Computed values

monoclinic Ca₂ZnNi₂ (C2/m, #12); hybrid DFT (HSE06); calculated band gap: 0.00 eV
monoclinic Ca₂Pb₃O₈ (C2/m, #12), 15 GPa; DFT (r2SCAN); lattice parameter along the a axis: 11.02 Å; unit-cell edge length b: 6.433 Å; lattice parameter c: 5.370 Å; crystallographic density Dx: 7.797 g/cc; avg. NN distance rNN: 2.137 Å; smallest first-neighbour distance of calcium: 2.236 Å
tetragonal Na₂CdTiO₄ (I4̄, #82); hybrid DFT (HSE06); calculated band gap: 4.38 eV
tetragonal AlB₂N₂P (I4̄m2, #119); DFT (r2SCAN); effective mass of electrons: 0.35 m0
RbAgSe (P63/mmc); DFT-PBEsol (remark: without LO-TO splitting); highest Γ-point phonon frequency: 154 cm^-1
Y2CN2O2 (P-3m1), -1.5% biaxial strain in the (0001) plane; DFT-PBEsol; volume per atom: 13.4 Å^3/atom
hexagonal HfN (hafnium nitride) (P6₃/mmc, #194); DFT (LDA); ΔHf: -2.11 eV atom⁻¹ [expt.: HfN (B1, Fm-3m): formation enthalpy -88.2 kcal/mol (298 K)]
monoclinic Ag₆Ga (C2/m, #12); HISS; volume per atom: 17.4 Å^3/atom
orthorhombic Sr₂HfO₄ (Pbam, #55), -1.5% isotropic strain within the (001) plane; WC; calculated Eg^dir: 3.393 eV
cubic Rb₂HgZnF₆ (Fm3̄m, #225); PET-MAD-S 1.6 (machine-learned potential); ΔHf: -2.53 eV atom⁻¹
Rb2CdF4 (I4/mmm); DFT-PBEsol (remark: without LO-TO splitting); highest Γ-point phonon frequency: 409 cm^-1
orthorhombic Cs₃AgO₂ (Ibam, #72); r2SCAN+D3(BJ); orientationally averaged electronic relative permittivity εr,∞: 3.689; long-wavelength refractive index n∞ averaged over polarisation directions: 1.921